Computed values

amorphous InGaO_x (In/Ga = 2/1), H atom (of a hydroxyl; nearest O at 0.971 and 2.48 Å; its O has Ga at 2.04 Å (which has 6 O), In at 2.32 Å (5 O), In at 2.39 Å (6 O)) at interstitial H (charge +1; as a hydroxyl; nearest metals Ga at 2.4 Å, In at 2.6 Å, Ga at 2.9 Å, In at 2.9 Å and In at 3.1 Å)
functional: LAK on r²SCAN geometries
remark: such values missed their lab check, which had only other elements; a learned potential made the glass
quadrupole coupling C_Q of ²H: 0.286 MHz
field-gradient asymmetry η: 0.04

amorphous oxide with a metal composition of In:Ga:Zn = 1:3:2, H atom (neighbours Zn at 1.68 Å (which has 3 O), Zn at 1.72 Å (4 O); nearest O at 2.40 and 2.58 Å) at interstitial H (charge -1; as H on metal; nearest metals Zn at 1.7 Å, Zn at 1.7 Å, Ga at 2.6 Å, Ga at 3.0 Å and Zn at 3.6 Å)
functional: r2SCAN
remark: such values missed their lab check, which had only other elements; a learned potential made the glass; usually not the lowest form at this charge
quadrupole coupling C_Q of ²H: 0.059 MHz
field-gradient asymmetry η: 0.19

amorphous InGaZnO4 with a low mass density of 5.24 g cm⁻³, H atom (neighbours Zn at 1.62 Å (which has 2 O), Zn at 1.69 Å (3 O); nearest O at 2.60 and 2.69 Å) at an O vacancy with one H 2.4 Å away (charge -1; as H on metal; the missing O was bonded to 1 Ga and 2 Zn; the metals nearest to the vacant site are Zn at 1.5 Å, Ga at 1.6 Å, Zn at 1.6 Å, Zn at 3.5 Å and Ga at 3.6 Å)
functional: r2SCAN
remark: such values missed their lab check, which had only other elements; a learned potential made the glass; metals trap two of the electrons, and in HSE06 such forms are almost never as stable as charge +1
quadrupole coupling C_Q of ²H: 0.079 MHz
field-gradient asymmetry η: 0.18

amorphous GaZnO_x (Ga/Zn = 1/2), H atom (of a hydroxyl; nearest O at 0.990 and 1.73 Å; its O has Zn at 1.96 Å (which has 4 O), Zn at 2.02 Å (4 O), Zn at 2.27 Å (4 O)) at interstitial H (charge +1; as a hydroxyl; nearest metals Zn at 2.3 Å, Zn at 2.5 Å, Ga at 2.6 Å, Zn at 2.8 Å and Ga at 2.9 Å)
functional: HSE06 on r²SCAN geometries
remark: such values missed their lab check, which had only other elements; a learned potential made the glass; includes a lasting rearrangement of the glass
quadrupole coupling C_Q of ²H: 0.221 MHz
field-gradient asymmetry η: 0.01

amorphous Ga-Zn oxide (Ga:Zn = 1:1), H atom (neighbours Ga at 1.55 Å (which has 4 O), Zn at 2.11 Å (4 O); nearest O at 2.28 and 2.48 Å) at interstitial H (charge -1; as H on metal; nearest metals Ga at 1.5 Å, Zn at 2.1 Å, Ga at 2.7 Å, Zn at 2.9 Å and Ga at 3.1 Å)
functional: HSE06 on r²SCAN geometries
remark: such values missed their lab check, which had only other elements; a learned potential made the glass; usually not the lowest form at this charge; includes a lasting rearrangement of the glass
quadrupole coupling C_Q of ²H: 0.088 MHz
field-gradient asymmetry η: 0.05

amorphous oxide with a metal composition of In:Ga:Zn = 2:3:1, H atom (of a hydroxyl; nearest O at 1.022 and 1.50 Å; its O has Ga at 2.00 Å (which has 5 O), In at 2.14 Å (6 O)) at interstitial H (charge -1; as a hydroxyl; nearest metals In at 2.3 Å, Ga at 2.5 Å, Ga at 2.6 Å, Ga at 2.7 Å and Zn at 3.0 Å)
functional: r2SCAN
remark: such values missed their lab check, which had only other elements; a learned potential made the glass; metals trap two of the electrons, and in HSE06 such forms are almost never as stable as charge +1; includes a lasting rearrangement of the glass
quadrupole coupling C_Q of ²H: 0.144 MHz
field-gradient asymmetry η: 0.13

amorphous oxide with a metal composition of In:Ga:Zn = 2:1:1, H atom (neighbours Zn at 1.70 Å (which has 3 O), In at 1.85 Å (4 O), In at 2.26 Å (4 O); nearest O at 2.37 and 2.48 Å) at an O vacancy holding one H (charge -1; as H on metal; the missing O was bonded to 3 In and 1 Zn; nearest metals Zn at 1.7 Å, In at 1.9 Å, In at 2.0 Å, In at 2.4 Å and Ga at 3.7 Å)
functional: r2SCAN
remark: such values missed their lab check, which had only other elements; a learned potential made the glass; it may ionize in a larger cell; metals trap two of the electrons, and in HSE06 such forms are almost never as stable as charge +1
quadrupole coupling C_Q of ²H: 0.059 MHz
field-gradient asymmetry η: 0.34

amorphous oxide with a metal composition of In:Ga:Zn = 1:3:6, H atom (of a hydroxyl; nearest O at 0.984 and 1.66 Å; its O has Zn at 1.96 Å (which has 3 O), In at 2.12 Å (6 O)) at interstitial H (charge -1; as a hydroxyl; nearest metals Zn at 2.3 Å, Zn at 2.3 Å, Zn at 2.6 Å, Zn at 2.7 Å and In at 2.8 Å)
functional: HSE06 on r²SCAN geometries
remark: such values missed their lab check, which had only other elements; a learned potential made the glass; metals trap two of the electrons, and in HSE06 such forms are almost never as stable as charge +1
quadrupole coupling C_Q of ²H: 0.225 MHz
field-gradient asymmetry η: 0.05

amorphous InZnO_x (In/Zn = 5/1), H atom (neighbours Zn at 1.64 Å (which has 2 O), In at 1.91 Å (6 O); nearest O at 2.35 and 2.39 Å) at an O vacancy with one H 2.3 Å away (charge -1; as H on metal; the missing O was bonded to 1 In and 2 Zn; the metals nearest to the vacant site are Zn at 1.5 Å, Zn at 1.6 Å, In at 1.8 Å, In at 3.0 Å and In at 3.7 Å)
functional: HSE06 on r²SCAN geometries
remark: such values missed their lab check, which had only other elements; a learned potential made the glass; it may ionize in a larger cell; metals trap two of the electrons, and in HSE06 such forms are almost never as stable as charge +1
quadrupole coupling C_Q of ²H: 0.069 MHz
field-gradient asymmetry η: 0.34

amorphous GaZnO_x (Ga/Zn = 2/1), H atom (neighbours Ga at 1.60 Å (which has 3 O), Ga at 1.94 Å (4 O); nearest O at 2.40 and 2.60 Å) at an O vacancy with two H 3.4 and 5.8 Å away (charge +2; as one H on metal and a hydroxyl; the missing O was bonded to 2 Ga and 1 Zn; the metals nearest to the vacant site are Ga at 1.7 Å, Ga at 2.0 Å, Zn at 2.2 Å, Ga at 3.3 Å and Zn at 3.4 Å)
functional: r2SCAN
remark: such values missed their lab check, which had only other elements; a learned potential made the glass; includes a lasting rearrangement of the glass
quadrupole coupling C_Q of ²H: 0.064 MHz
field-gradient asymmetry η: 0.34

a-Ga2O3, H atom (neighbours Ga at 1.55 Å (which has 5 O); nearest O at 2.29 and 2.46 Å) at interstitial H (charge -1; as H on metal; nearest metals Ga at 1.6 Å, Ga at 2.8 Å, Ga at 2.9 Å, Ga at 3.0 Å and Ga at 3.2 Å)
functional: r2SCAN
remark: such values missed their lab check, which had only other elements; a learned potential made the glass; usually not the lowest form at this charge
quadrupole coupling C_Q of ²H: 0.075 MHz
field-gradient asymmetry η: 0.08

amorphous oxide with a metal composition of In:Ga:Zn = 10:1:1, H atom (of a hydroxyl; nearest O at 0.975 and 1.92 Å; its O has In at 2.10 Å (which has 6 O), In at 2.26 Å (6 O), In at 2.32 Å (5 O); H at 2.17 Å) at two interstitial H from a split H2 (charge 0; as one H on metal and a hydroxyl; the metals nearest to either H are In at 1.9 Å, In at 2.0 Å, In at 2.5 Å, In at 2.6 Å and In at 2.7 Å)
functional: HSE06 on r²SCAN geometries
remark: such values missed their lab check, which had only other elements; a learned potential made the glass
quadrupole coupling C_Q of ²H: 0.264 MHz
field-gradient asymmetry η: 0.04

amorphous oxide with a metal composition of In:Ga:Zn = 4:1:1, H atom (neighbours In at 2.07 Å (which has 5 O), In at 2.12 Å (4 O), In at 2.14 Å (4 O); nearest O at 2.73 and 2.73 Å) at an O vacancy holding two H (charge +2; as one H on metal and a hydroxyl; the missing O was bonded to 3 In; nearest metals In at 2.1 Å, In at 2.1 Å, In at 2.2 Å, In at 3.0 Å and In at 3.5 Å)
functional: LAK on r²SCAN geometries
remark: such values missed their lab check, which had only other elements; a learned potential made the glass; the structure isn't a minimum in HSE06
quadrupole coupling C_Q of ²H: -0.029 MHz
field-gradient asymmetry η: 0.67

amorphous GaZnO_x (Ga/Zn = 5/1), H atom (of a hydroxyl; nearest O at 0.972 and 2.17 Å; its O has Ga at 1.89 Å (which has 4 O), Ga at 1.92 Å (4 O)) at interstitial H (charge +1; as a hydroxyl; nearest metals Ga at 2.4 Å, Ga at 2.5 Å, Ga at 2.9 Å, Ga at 3.1 Å and Zn at 3.3 Å)
functional: r2SCAN
remark: such values missed their lab check, which had only other elements; a learned potential made the glass
quadrupole coupling C_Q of ²H: 0.276 MHz
field-gradient asymmetry η: 0.09

amorphous oxide with a metal composition of In:Ga:Zn = 1:2:1, H atom (of a hydroxyl; nearest O at 1.002 and 1.64 Å; its O has Ga at 1.84 Å (which has 4 O), In at 2.11 Å (6 O)) at an O vacancy holding two H (charge +2; as one H on metal and a hydroxyl; the missing O was bonded to 1 In, 1 Ga and 1 Zn; nearest metals Zn at 1.9 Å, Ga at 2.1 Å, In at 2.9 Å, Ga at 3.3 Å and Ga at 3.3 Å)
functional: LAK on r²SCAN geometries
remark: such values missed their lab check, which had only other elements; a learned potential made the glass
quadrupole coupling C_Q of ²H: 0.182 MHz
field-gradient asymmetry η: 0.14

amorphous oxide with a metal composition of In:Ga:Zn = 1:1:2, H atom (of a hydroxyl; nearest O at 1.015 and 1.60 Å; its O has Ga at 1.85 Å (which has 4 O), Zn at 2.20 Å (4 O), In at 2.22 Å (5 O)) at interstitial H (charge +1; as a hydroxyl; nearest metals Ga at 2.5 Å, In at 2.7 Å, Zn at 2.7 Å, Zn at 2.7 Å and Zn at 2.9 Å)
functional: LAK on r²SCAN geometries
remark: such values missed their lab check, which had only other elements; a learned potential made the glass
quadrupole coupling C_Q of ²H: 0.159 MHz
field-gradient asymmetry η: 0.06

amorphous In2O3, H atom (of a hydroxyl; nearest O at 0.971 and 2.04 Å; its O has In at 2.24 Å (which has 5 O), In at 2.33 Å (6 O), In at 2.34 Å (6 O)) at interstitial H (charge -1; as a hydroxyl; nearest metals In at 2.5 Å, In at 2.6 Å, In at 2.6 Å, In at 2.7 Å and In at 3.0 Å)
functional: LAK on r²SCAN geometries
remark: such values missed their lab check, which had only other elements; a learned potential made the glass; it may ionize in a larger cell; metals trap two of the electrons, and in HSE06 such forms are almost never as stable as charge +1; includes a lasting rearrangement of the glass
quadrupole coupling C_Q of ²H: 0.283 MHz
field-gradient asymmetry η: 0.03

amorphous oxide with a metal composition of In:Ga:Zn = 3:1:1, H atom (neighbours Ga at 1.63 Å (which has 3 O), In at 1.94 Å (3 O); nearest O at 2.64 and 2.77 Å) at an O vacancy holding two H (charge 0; as two H on metals; the missing O was bonded to 2 In and 1 Ga; nearest metals In at 1.8 Å, Ga at 2.0 Å, In at 2.9 Å, Zn at 3.1 Å and In at 3.3 Å)
functional: r2SCAN
remark: such values missed their lab check, which had only other elements; a learned potential made the glass; includes a lasting rearrangement of the glass
quadrupole coupling C_Q of ²H: 0.077 MHz
field-gradient asymmetry η: 0.20

amorphous InZnO_x (In/Zn = 1/3), H atom (neighbours Zn at 1.70 Å (which has 3 O), Zn at 1.89 Å (2 O); nearest O at 2.78 and 2.85 Å) at an O vacancy holding one H (charge -1; as H on metal; the missing O was bonded to 1 In and 3 Zn; nearest metals Zn at 1.5 Å, Zn at 1.9 Å, In at 2.2 Å, Zn at 2.7 Å and Zn at 2.9 Å)
functional: LAK on r²SCAN geometries
remark: such values missed their lab check, which had only other elements; a learned potential made the glass; it may ionize in a larger cell; metals trap two of the electrons, and in HSE06 such forms are almost never as stable as charge +1
quadrupole coupling C_Q of ²H: 0.054 MHz
field-gradient asymmetry η: 0.20

amorphous InZnO_x (In/Zn = 2/1), H atom (neighbours Zn at 1.64 Å (which has 3 O), Zn at 1.75 Å (3 O); nearest O at 2.58 and 2.74 Å) at interstitial H (charge -1; as H on metal; nearest metals Zn at 1.6 Å, Zn at 1.8 Å, Zn at 2.9 Å, In at 2.9 Å and In at 3.1 Å)
functional: r2SCAN
remark: such values missed their lab check, which had only other elements; a learned potential made the glass; usually not the lowest form at this charge
quadrupole coupling C_Q of ²H: 0.065 MHz
field-gradient asymmetry η: 0.27

amorphous InZnO_x (In/Zn = 1/2), H atom (of a hydroxyl; nearest O at 0.993 and 1.69 Å; its O has Zn at 2.01 Å (which has 3 O), In at 2.12 Å (5 O), In at 2.62 Å (7 O)) at an O vacancy holding two H (charge +2; as one H on metal and a hydroxyl; the missing O was bonded to 1 In and 3 Zn; nearest metals Zn at 1.9 Å, Zn at 2.0 Å, In at 2.2 Å, Zn at 2.2 Å and Zn at 2.8 Å)
functional: r2SCAN
remark: such values missed their lab check, which had only other elements; a learned potential made the glass
quadrupole coupling C_Q of ²H: 0.208 MHz
field-gradient asymmetry η: 0.08

amorphous oxide with a metal composition of In:Ga:Zn = 2:1:3, H atom (of a hydroxyl; nearest O at 0.987 and 1.83 Å; its O has Zn at 1.99 Å (which has 4 O), Zn at 2.13 Å (4 O), Zn at 2.16 Å (5 O)) at interstitial H (charge +1; as a hydroxyl; nearest metals Zn at 2.3 Å, Zn at 2.5 Å, Zn at 2.5 Å, Zn at 2.6 Å and Ga at 2.8 Å)
functional: LAK on r²SCAN geometries
remark: such values missed their lab check, which had only other elements; a learned potential made the glass
quadrupole coupling C_Q of ²H: 0.230 MHz
field-gradient asymmetry η: 0.01

amorphous In-Zn oxide (In:Zn = 1:5), H atom (neighbours Zn at 1.76 Å (which has 3 O), Zn at 1.78 Å (3 O), Zn at 1.97 Å (3 O); nearest O at 2.75 and 2.84 Å) at an O vacancy holding one H (charge +1; as H on metal; the missing O was bonded to 4 Zn; nearest metals Zn at 1.9 Å, Zn at 2.0 Å, Zn at 2.0 Å, Zn at 2.6 Å and In at 3.0 Å)
functional: r2SCAN
remark: such values missed their lab check, which had only other elements; a learned potential made the glass
quadrupole coupling C_Q of ²H: 0.036 MHz
field-gradient asymmetry η: 0.54

amorphous In-Ga oxide (In:Ga = 1:1), H atom (of a hydroxyl; nearest O at 0.975 and 2.02 Å; its O has Ga at 2.10 Å (which has 5 O), In at 2.19 Å (6 O), In at 2.28 Å (6 O)) at interstitial H (charge +1; as a hydroxyl; nearest metals In at 2.5 Å, Ga at 2.7 Å, In at 2.7 Å, In at 2.8 Å and Ga at 2.9 Å)
functional: LAK on r²SCAN geometries
remark: such values missed their lab check, which had only other elements; a learned potential made the glass
quadrupole coupling C_Q of ²H: 0.263 MHz
field-gradient asymmetry η: 0.01